Computed values

1. chalcopyrite MgSnP$_2$, (110) slab, 8.4 Å thin film: PBEsol calculated smallest direct gap 1.179 eV
2. HfZr$_2$SnO$_8$ (P$\bar{4}$2m, no. 111): r2SCAN calculated band gap 4.36 eV
3. Al2 Ga1 In1 N4 (P-42m): r2SCAN lattice constant a 4.558 Å, lattice constant c 4.554 Å
4. D022 VAl$_3$, (100) slab, 7.5 Å thin film: vdW-DF work function 4.21 eV
5. HfZrO4 (P-4m2), neutral O vacancy (next to 2 Zr), under -1% of biaxial strain in the (001) plane, 24-atom cell, from the pure elements: LDA (remark: doubtful: it includes the strain energy of another functional's geometry) formation energy 6.56 eV
6. ordered GaP$_{0.5}$As$_{0.5}$ (P3m1, no. 156), (11$\bar{2}$0) slab, 5.9 Å thin film: PBEsol calculated smallest direct gap 1.351 eV; vs observed: GaP0.5As0.5 (alloy, F-43m): smallest direct gap = 2.04 eV (polycrystal, 1e+17 carriers per cm³, 300 K, electroreflectance)
7. Ta$_2$CSe (Imm2, no. 44), (010) slab, 6.4 Å thin film: PBEsol mean distance to the nearest neighbour 2.211 Å, distance between the film's outermost nuclei 8.118 Å, shortest distance between two atoms 2.056 Å
8. TiGeO$_4$ (I4$_1$/a, no. 88), (001) slab, 10.2 Å thin film: LDA (remark: doubtful: it includes the strain energy of another functional's geometry) surface energy 0.94 J/m²
9. GaAlPAs (Pmm2), neutral Ga-on-As antisite, 32-atom cell: r²SCANh (remark: doubtful) calculated widest gap near the Fermi level 0.376 eV, net spin moment of the cell 0.491 μB, largest spin moment on one atom 0.097 μB
10. IrPd$_2$NiGe$_2$ (P2$_1$/m, no. 11), neutral Pd antisite on the Ge site (Pd$_{Ge}$) (next to 3 Ir, 1 Ni and 5 Pd), 24-atom simulation cell, with respect to the elemental phases: r2SCAN (remark: doubtful: it includes the strain energy of another functional's geometry) formation energy 2.22 eV
11. InAu$_3$O$_2$ (R$\bar{3}$m, no. 166), (0001) slab, 10.1 Å thin film: PBEsol mean distance to the nearest neighbour 2.079 Å, distance between the film's outermost nuclei 8.369 Å, shortest distance between two atoms 2.011 Å
12. W2MoSi6 (C222), V substituting for W, 1 in 8: PBEsol substitution energy -0.84 eV
13. Ga$_3$PAsSb (P3m1, no. 156): PBE bulk modulus 57 GPa
14. ordered W$_{0.5}$Mo$_{0.5}$N (Imm2, no. 44): PBE lattice constant a 2.874 Å, lattice constant b 5.756 Å, lattice constant c 4.977 Å, density 12.42 g/cm³, mean distance to the nearest neighbour 2.174 Å, shortest distance between two atoms 2.173 Å
15. MoSiC2 (P3m1), P substituting for C (next to 4 Mo), 1 in 16: LDA substitution energy -0.31 eV
16. hcp Al, (10$\bar{1}$0) slab, 9.8 Å thin film: PBEsol density of states within about 0.2 eV of the Fermi level 0.498 states/eV per atom
17. VPtSi (F$\bar{4}$3m, no. 216), (110) slab, 6.1 Å thin film: PET-OMat-S (machine-learned potential) surface energy 1.71 J/m²
18. HfZr2S6, sheet: r2SCAN ionization energy 6.78 eV
19. Ti$_3$Ta$_3$Al$_2$C$_4$ (P$\bar{3}$m1, no. 164): LAK density of states within about 0.4 eV of the Fermi level 0.263 states/eV per atom
20. InGaSTe (Pmn21), (100) surface, 8.2 Å film: PBE0@PBE calculated smallest direct gap 1.767 eV
21. LiMg2Ga (Fm-3m), Al substituting for Li, 1 in 8: LDA substitution energy 0.88 eV
22. Mg$_2$SnGeO$_6$ (R3, no. 146), Ge-site Ga (Ga$_{Ge}$), 1/4 substitution: PBE calculated widest gap near the Fermi level 3.103 eV, calculated gap between filled and empty levels 0.000 eV
23. Sb, (10$\bar{1}$1)-oriented film, t ≈ 11 Å, outermost Sb atoms replaced with Bi: PBE+D3(BJ) (remark: doubtful: a label or description may not fit the structure that was computed) density of states within about 0.2 eV of the Fermi level 0.116 states/eV per atom
24. WMo2ReS8 (Pmm2): vdW-DF-C09 density of states within about 0.4 eV of the Fermi level 0.235 states/eV per atom